A neutral Ga vacancy (5-fold site) in Ba2Zn4Ga3Si in P-4m2 (30-atom cell) was studied in r²SCAN+SOC, where its density of states within about 0.4 eV of the Fermi energy equals 0.420 states/eV per atom.
Within r²SCAN+SOC, a Sn substitutional on In (site 1 of 2) in YZnIn6 in P4/mmm (1/24 substitution) is found to have a density of states within about 0.4 eV of the Fermi energy of 0.456 states/eV per atom.
Within DFT (r2SCAN), LaScCu2Ni2 in P-3m1 is found to have a density of states within about 0.4 eV of the Fermi energy of 0.615 states/eV per atom and an alloy formation enthalpy from the P6/mmm parent compounds LaScCu4 and LaScNi4 of -4.100 meV atom⁻¹.
Within r²SCAN+rVV10, Bi substituting for Mo in W2TiMoTe8 in P1 (1 in 4) is found to have a density of states within about 0.4 eV of the Fermi energy of 0.418 states/eV per atom.
Cu substituting for Mn in V2MoMn in P4/mmm (1 in 8) was studied in r²SCAN+rVV10, where its density of states within about 0.4 eV of the Fermi energy equals 0.652 states/eV per atom.
Within DFT-PBEsol, a neutral Ru vacancy in TiRuGe in Pnma (periodic cell with 24 atoms) is found to have a density of states within about 0.4 eV of the Fermi energy of 0.675 states/eV per atom.
A neutral Pt vacancy (next to 4 S and 2 Se) in Pt2S2SeTe in P2/m (24-atom cell) was studied in r²SCAN+rVV10, where its density of states within about 0.4 eV of the Fermi energy equals 0.381 states/eV per atom.
Within DFT-PBEsol, ZrNi3Ge2Si2 in Pm is found to have a density of states within about 0.4 eV of the Fermi energy of 0.433 states/eV per atom.